Computed values

According to B3LYP-D4/C-PCM, the aqueous cleavage of the Si-Si bond of SiH2(OH)-SiH2CH3 (a cluster model of carbon-doped silicon) by F⁻ (3 further explicit waters, etchant at 1 mol/L, associative path) (remark: this method missed its lab check) has a rise in G at 25 °C evaluated between the same two points as the ωB97M-V barrier of 106.7 kJ/mol.

At the GGA-PBEsol level, polar orthorhombic (Pca21) HfO2 with Al on 6.25% of the cation sites, Sc on 6.25% of the cation sites and compensating vacancies on 3.12% of the O sites (stress-free, one quasi-random Hf28Al2Sc2O62 cell, single domain, axis 1 the long one and 3 along the polarization as counted from fluorite) (remark: not checked against measurements; uncertain, as one strain is very soft) shows a piezoelectric charge constant d31 of 12.3 pm/V, a piezoelectric charge constant d32 of -17.4 pm/V, a piezoelectric charge constant d15 of -8.9 pm/V and a piezoelectric charge constant d24 of 68.1 pm/V.

At the r2SCAN-D4/SMD//B3LYP-D4 with no outer waters and a literature proton hydration energy level, the aqueous acid–base equilibrium [Sb(C2H3O2)(OH)2(H2O)] ⇌ H⁺ + [Sb(C2H3O2)(OH)3]⁻ (ligand, in any protonation state: acetate) (remark: the same calculation in ωB97M-V/SMD missed its lab check; the method's mean absolute error on like measurements is 4.0 log units) shows an acid dissociation constant (pKa) at 25 °C of 6.7.

At the r2SCAN meta-GGA level, interstitial gallium in gallium phosphide (charge +1, atom: Ga with 4 P at 2.30 to 2.46 Å and 1 Ga at 2.57 Å, bonded to the defect's own Ga) shows a net Bader charge on Ga in the ground state of 0.76 e and a shift in the QTAIM atomic charge of Ga from its value in the defect-free crystal of -0.04 e.

At the r2SCAN on r2SCAN+rVV10 geometries level, a Ga atom (in CH3Ga; bonded to C, and to 3 O of the surface) of the adsorbed product of the step O-H* + O-GaMe2* → (O)2GaMe* + CH4 (earlier: GaMe3 binds at O-H and loses Me as CH4) on amorphous InGaZnO4 with 6.9 OH per nm² (coverage 0.86 per nm²) (remark: one small patch, and a learned potential made the glass; the surface is metastable, as it has a lower form; the product may have lower forms) shows a net Bader charge of the gallium atom in the ground state of 1.65 e, a QTAIM charge of Ga in the presence of the core hole, including the hole's charge of 1.99 e and an increase in the adsorbate's Bader electron population with the core hole (an overestimate of the charge transfer) of 0.40.

According to rev-vdW-DF2, AlBrCl adsorbed on Al/Sc-terminated Al3Sc(111) (remark: this method missed its lab check) has an energy of formation from Al(s), HBr(g), HCl(g) and H2(g) of -3.33 eV.

At the PBEsol on r2SCAN+rVV10 geometries level, a free-standing (011) film of 8 cation layers cut from polar orthorhombic (Pca21) ZrO2 (polar axis c, at +3% biaxial strain, bare, faces named by its polarization as cut) (remark: not checked against measurements; the film left that phase as it relaxed, and what it became depends on the search) shows a surface excess energy per unit area, averaged over both sides and referenced to the equally strained crystal of 1.193 J/m², a formation energy from unstrained monoclinic (P21/c) bulk of 495.4 meV per cation and an E_vac at the face with positive polarisation charge referenced to E_vac at the face with negative polarisation charge of 0.00 eV.

At the r2SCAN+rVV10 level, the reaction GeH4(g) → GeH3* + H* (dissociative adsorption) at the two atoms of one dimer (bare Si and bare Si) on bare Si(001)-2×1 surface with one P atom buried just below the reaction site (2.36 nm² cell) (remark: this method missed its lab check on barriers) shows a surface reaction barrier from the adsorbed reactant, E_act of 0.31 eV, a transition-state energy relative to the separated reactants of -0.11 eV and a ΔE‡_rev of 2.36 eV.